BaCu2O2 (I41/amd); r2SCAN with independent particles and HSE06's gap; high-frequency dielectric constant ε∞ in the independent-particle approximation 5.00; variation of the optical absorption onset with polarisation 0.70 eV; photovoltaic efficiency limit for an absorber thickness of 500 nm 7.2 %; absorption coefficient at 589 nm 0.00 per μm